Calculated properties

| Crystal | Case | Theory | Remark | Log10 of the rate constant of the reaction from the adsorbed state in s⁻¹ (250 °C) |
|---|---|---|---|---|
| α-cristobalite SiO₂(101) slab terminated by single silanols at a coverage of 4.9 nm⁻² | reaction O-H* + MoOCl4 → O-MoCl4(OH)*, 10 Pa gas pressure, 1.63 nm² cell | transition-state theory on ωB97M-V//r2SCAN+rVV10 | r2SCAN+rVV10 missed its lab check on sticking probabilities; a higher saddle may lie on the way; with estimated vibrations | 4.4 |